Calculated properties

bare (111) face of copper, reaction [C2H3O2]* + AlMe3 → Me* + [C2H3O2]AlMe2* (AlMe3 = trimethylaluminium) at a full inhibitor layer of acetic acid (bound by AcOH → C2H3O2* + ½ H2; 6.7 per nm²), less one molecule per cell,, cell footprint 1.48 nm²; r²SCAN+rVV10; reacting Al-O distance at the transition state: 2.59 Å; reacting Al-C distance at the transition state: 2.50 Å; reacting C-Cu distance at the transition state: 2.03 Å
the gas-phase dissociative ionization e⁻ + SiH3Me → SiH2Me⁺ + H + 2 e⁻; ωB97M-V//ωB97X-D3(BJ) (remark: not checked against measurements); thermochemical threshold energy at 0 K: 11.17 eV
gaseous Ru(dmbd)(CO)2⁺, doublet, cation of: dicarbonyl(2,3-dimethylbutadiene)ruthenium; ωB97X-D3(BJ); Hirshfeld charge on the Ru atom: 0.39 e; Hirshfeld charge on the 2,3-dimethylbutadiene ligand: 0.43 e; Hirshfeld charge on each carbonyl ligand: 0.09 e; Hirshfeld spin population on the Ru atom: 0.96; Hirshfeld spin population on the 2,3-dimethylbutadiene ligand: 0.02; Hirshfeld spin population on each carbonyl ligand: 0.01
CNH2* → CNH* + H* on the Si-terminated CoSi2(111) surface; harmonic transition-state theory on optB88-vdW//rev-vdW-DF2 (remark: the same calculation in rev-vdW-DF2 missed its lab check on barriers); log10 of the forward rate constant in s⁻¹ (200 °C): 2.5; log10 of the forward rate constant in s⁻¹ (300 °C): 4.3; log10 of the forward rate constant in s⁻¹ (400 °C): 5.6; log10 of the backward rate constant in s⁻¹ (300 °C, per site at unit coverages): 2.9
2H-MoS2, point defect Cl_i; DD-RSH-CAM; distance from the Cl atom to its nearest neighbour, S (charge +1): 1.91 Å; distance from the Cl atom to its nearest neighbour, S (charge -1): 2.62 Å
the aqueous cleavage of the Si-N bond of Si(NHSiH3)2(OH)-NHSiH3 (a cluster model of silicon nitride) by H2F3⁻, 3 further explicit waters, etchant at 1 mol/L, associative path; ωB97M-V/SMD//B3LYP-D4 (remark: this method missed its lab check; ωB97M-V's Si-N barriers are far below those from measured etch rates); Gibbs energy barrier at 25 °C (largest rise from the reactants or any minimum reached first): 37.6 kJ/mol; log10 of the Eyring rate per bond in s⁻¹ (25 °C, 1 mol/L of etchant): 6.2; log10 of the second-order Eyring rate constant per bond in L mol⁻¹ s⁻¹ (25 °C, dilute limit): 6.2
Si-terminated NiSi2(111) with an adlayer of I atoms, 1.15 nm² of surface per periodic cell; harmonic free energies on rev-vdW-DF2 (remark: not checked against measurements; rough, and ignores reactions; a lower bound, as no denser layer was counted); equilibrium coverage (200 °C, under 10 Pa of I2): 7.8 per nm²; equilibrium coverage (300 °C, under 10 Pa of I2): 7.8 per nm²
vacancy-compensated Mg-doped Pca2₁ HfO2, Mg on 3.12% of cation sites and vacancies on 1.56% of O sites, (111) epitaxial film, +1% biaxial strain, alloy modeled by one Hf31MgO63 SQS; DFT (r2SCAN) (remark: not checked against measurements); lattice constant a: 5.267 Å; lattice constant b: 5.052 Å; lattice constant c: 5.083 Å
H2O on unpassivated InP(110), molecular adsorbate, areal density 0.68 nm⁻²; RPBE-D3//r²SCAN+rVV10 (remark: the same calculation in r2SCAN+rVV10 missed its lab check); adsorption energy (negative if bound): -0.76 eV
monoclinic HfO2, point defect Ti_Hf, most favourable atomic arrangement for each defect charge; hybrid DFT (HSE06) (remark: not checked against measurements); change in formation energy at a hydrostatic volume change of -1.5% (charge 0): -100 meV; change in formation energy at a hydrostatic volume change of +1.5% (charge 0): 96 meV; change in formation energy at -2% biaxial strain in the (001) plane (charge 0): -250 meV; change in formation energy at +2% biaxial strain in the (001) plane (charge 0): 182 meV; change in formation energy at -1% strain under uniaxial stress along [100] (charge 0): -32 meV; change in formation energy at +1% strain under uniaxial stress along [100] (charge 0): 33 meV
gas-phase reaction Zn(iPr)2 + H2O → Zn(iPr)(OH) + C3H8; PBE0-D3(BJ) (remark: not checked against measurements); reaction enthalpy at 298 K: -80.8 kJ/mol; reaction entropy at 298 K and 1 bar: 23 J/(mol K)
the aqueous cleavage of the Si-N bond of SiF3-NHSiH3 (a cluster model of silicon nitride) by water (helped by NH3), 3 further explicit waters, etchant at 1 mol/L, associative path; PBE0-D3(BJ)/SMD//B3LYP-D4 (remark: this method missed its lab check); Gibbs energy of the product complex relative to the separated reactants (25 °C): -60.4 kJ/mol